{"compound": "CsKZn2Cl6", "space_group": "C2/c", "method": "r2SCAN+rVV10", "mean electron mass [m_e]": 0.50}
{"compound": "Er4O3Br4", "space_group": "Pmm2", "method": "r2SCAN+rVV10", "mean electron mass [m_e]": 0.83}